DFT results

| formula | system | functional | remark | harmonic wavenumber [cm-1] |
|---|---|---|---|---|
| α-cristobalite SiO$_2$(101) slab bearing 4.9 single silanols (≡Si-OH) per square nanometer of surface | loss peak (mostly the O-H stretch of OH bonded to Hf; the higher in wavenumber of 2 such) in the infrared difference spectrum (after less before, reacting groups only, field normal to the surface, 20 cm-1 line width) of the step Hf-O-H* + SiH(NMe2)3 → Hf-O-SiH(NMe2)2* + HNMe2 (earlier: HfCl4 binds at O-H and loses Cl as HCl, then H2O replaces the grafted group's Cl with OH, releasing HCl (three times)), 1.6 nm² surface cell | r²SCAN+rVV10 | such values missed their lab check in r2SCAN+rVV10; the product may have lower forms | 3928 |